Simulation summary

| compound | space group | theory | interlayer d-spacing of the bulk [Å] | minimum interlayer atom–atom distance [Å] |
|---|---|---|---|---|
| monoclinic AgSeO₃ | C2/m, no. 12 | r2SCAN+rVV10 | 6.40 | 3.06 |
| orthorhombic PtCa₄ | Cmce, no. 64 | r2SCAN+rVV10 | 6.91 | 4.01 |
| monoclinic AuGe₂S₂ | C2/m, no. 12 | r2SCAN+rVV10 | 10.35 | 3.55 |
| monoclinic KHIBr | Pm, no. 6 | r2SCAN+rVV10 | 6.67 | 2.23 |